With DFT-r2SCAN, we obtain for SrMgNiH4 (P213, no. 198) an E_form of -0.5 eV per atom.
Calculations on ReRuB (Cmmm, no. 65) with DFT-r2SCAN yield an E_form of 0.2 eV per atom.
Calculations on Nb2MoSe (P4/nmm, no. 129) with DFT-PBEsol yield an E_form of -0.4 eV per atom.
Calculations on Na4Tl4Al6Si6O24BrF (P2) with DFT-r2SCAN yield an E_form of -2.8 eV per atom.
Calculations on Li2MgThS4 (I-42m, no. 121) with DFT-r2SCAN yield an E_form of -1.7 eV per atom.
Calculations on Zr8Ir5Ag3Sn6Sb2 (I-43m, no. 217) with HSEsol yield an E_form of -0.8 eV per atom.
With r2SCAN+U, we obtain for Cu2ZnTi2Ta2O12 (P1, no. 1) an E_form of -2.5 eV per atom.
With r2SCAN+rVV10, we obtain for Tl2MgSnSe4 (I-42m, no. 121) an E_form of -0.7 eV per atom.
Calculations on Sc2GaSi (P21/m, no. 11) with DFT-r2SCAN yield an E_form of -0.8 eV per atom.
With DFT-HSE06, we obtain for Cu4Ti11S24 (R-3) an E_form of -1.2 eV per atom.
Calculations on Cs4Cu2BiP (Amm2, no. 38) with DFT-r2SCAN yield an E_form of -0.4 eV per atom.
Calculations on La8Mg2P3S6 (P-3m1, no. 164) with r2SCAN+rVV10 yield an E_form of -2.0 eV per atom.